Computed values

SrZn2InGa (100) surface (I4mm, tetragonal), film thickness 4.4 Å by PET-OMat-S (machine-learned potential) -> surface energy 0.66 J/m²
ZrMnGe2 (100) surface (P4/nmm, tetragonal), film thickness 11.2 Å by PET-OMat-S (machine-learned potential) -> surface energy 1.71 J/m²
B1 TaC (001) surface, film thickness 6.7 Å by DFT (LDA) (remark: doubtful: it includes the strain energy of another functional's geometry) -> surface energy 2.02 J/m² [lab value: TaC (phase not stated): mean surface energy = 1.29 J/m² (1373 K)]
Ti5RhSb2 (I4/mcm), (101) surface, 11.5 Å film by DFT (r2SCAN) -> surface energy 1.60 J/m²
HgZn2Te3 (010) surface (Imm2, orthorhombic), film thickness 19.7 Å by hybrid DFT (HSE06) -> surface energy 0.26 J/m²
Rh4Ni (110) surface (I4/m, tetragonal), film thickness 12.5 Å by r²SCAN+rVV10 -> surface energy 3.14 J/m²
LaNiCuGa (11-20) surface (R3m, rhombohedral), film thickness 8.4 Å by DFT (r2SCAN) -> surface energy 1.27 J/m²
Ni3Ga2Al (110) surface (P4/mmm, tetragonal), film thickness 4.0 Å by MACE-MPA-0 (machine-learned potential) -> surface energy 1.24 J/m²
YIrGe (110) surface (Pnma, orthorhombic), film thickness 7.2 Å by r²SCAN+SOC (remark: doubtful: it includes the strain energy of another functional's geometry) -> surface energy 1.82 J/m²
SrPt2As2 (010) surface (P21/c, monoclinic), film thickness 8.9 Å by DFT (r2SCAN) -> surface energy 0.67 J/m²
Fe6CoPd5 (001) surface (Immm, orthorhombic), film thickness 11.2 Å by PET-OMat-S (machine-learned potential) -> surface energy 1.74 J/m²
MgIn2 (C2/c), (001) surface, 6.9 Å film by DFT (PBEsol) -> surface energy 0.68 J/m²
Sr2Pt2In (100) surface (C2/c, monoclinic), film thickness 14.9 Å by hybrid DFT (HSE06) (remark: doubtful: it includes the strain energy of another functional's geometry) -> surface energy 0.82 J/m²
LaScC (010) surface (Pmmn, orthorhombic), film thickness 13.7 Å by hybrid DFT (HSE06) (remark: doubtful: it includes the strain energy of another functional's geometry) -> surface energy 0.90 J/m²
Pd6SiSb2 (P-62m), (10-10) surface, 12.1 Å film by DFT (LDA) (remark: doubtful: it includes the strain energy of another functional's geometry) -> surface energy 1.17 J/m²
Pd2Au8Ag (100) surface (C2/m, monoclinic), film thickness 14.0 Å by EAM (force field) -> surface energy 1.41 J/m²
Cr5Ir (P4/mmm), (110) surface, 4.0 Å film by SevenNet-l3i5 (machine-learned potential) -> surface energy 2.87 J/m²
Mn3IrSi (110) surface (P213, cubic), film thickness 8.8 Å by PET-OMat-S (machine-learned potential) -> surface energy 2.06 J/m²
Ag8Ga (110) surface (I4/mmm, tetragonal), film thickness 12.1 Å by HSE12s (remark: doubtful: it includes the strain energy of another functional's geometry) -> surface energy 0.87 J/m²
chalcopyrite CuGaSe2 (110) surface, film thickness 5.9 Å by DFT (PBEsol) -> surface energy 0.40 J/m²
TiCu2Ga (Fm-3m), (110) surface, 8.4 Å film by MACE-MPA-0 (machine-learned potential) -> surface energy 1.47 J/m²
IrSn2 (311) surface (Fm-3m, cubic), film thickness 7.7 Å by r²SCAN+SOC -> surface energy 1.23 J/m²
rock-salt InSe (001) surface, film thickness 8.7 Å by HSE12s (remark: doubtful: it includes the strain energy of another functional's geometry) -> surface energy 0.23 J/m²
CsK2Sb (110) surface (Fm-3m, cubic), film thickness 9.1 Å by SCAN+rVV10 (remark: doubtful: it includes the strain energy of another functional's geometry) -> surface energy 0.38 J/m²